Computed values

Compound; Space group; Method; Young modulus [GPa]
Ac2GaAlO6; P4/mmm; DFT (r2SCAN); 306
AlNb3Zr2GeSi2; #76; DFT (r2SCAN); 268
AlMn9; #129; DFT (r2SCAN); 129
Gd16Si7O40As; #1; DFT (r2SCAN); 151
MoTaCsSe2S2; #25; r2SCAN+rVV10; 68
Nb20ScGdLi2O32; #1; DFT (r2SCAN); 148
BeAl2Si34C36; Cm; DFT (r2SCAN); 454
Zn6Ga10Ge9N26; P3; DFT (r2SCAN); 261